Calculated properties

## Li₄TeSeO₈ (space group Amm2, orthorhombic), +3% isotropic strain within the (001) plane
HSE06@PBE results
theoretical band gap: 4.42 eV

## IrSi (space group P213), +1% uniaxial strain along [001], other dimensions held
DFT-PBEsol results
theoretical band gap: 0.00 eV

## Ga4Al3P7 (space group R3m)
HSEsol results
theoretical band gap: 2.10 eV

## cubic BN
GW (G0W0@PBE) results
theoretical band gap: 6.03 eV
experiment: band gap 6.4 eV (zincblende, 300 K, indirect)

## Na3As-type Na₃Sb, under 0.5 GPa
HSE06@PBE results
theoretical band gap: 1.09 eV
experiment: Na3Sb (hexagonal, P63/mmc): band gap 1.1 eV (n-type photocathode)

## ZrTi2MoN4 (space group R3m), +1.2% biaxial strain in the (10-10) plane
DFT-PBEsol results
theoretical band gap: 0.00 eV

## ordered W₀.₅Mo₀.₅S₂, freestanding sheet, +1% equibiaxial in-plane strain
DFT-HSE06 results
theoretical band gap: 2.01 eV

## AgTiAl2 (space group P-6m2)
DFT (LDA) results
theoretical band gap: 0.00 eV

## ordered Ge₁.₅Si₁.₅N₄ (space group Cc, monoclinic)
HSE06@PBE results
theoretical band gap: 4.70 eV

## ordered Zr₀.₅Ti₀.₅Si₂ (space group Amm2, orthorhombic), +1% isotropic strain within the (001) plane
LAK results
theoretical band gap: 0.00 eV

## ordered Hf₀.₂Ti₀.₈Se₂ (space group P3̄m1, trigonal), -2.4% isotropic strain within the (0001) plane
DFT-PBE results
theoretical band gap: 0.00 eV

## ordered Sn₀.₄Si₀.₆ (space group Cm, monoclinic)
DFT-PBEsol results
theoretical band gap: 0.00 eV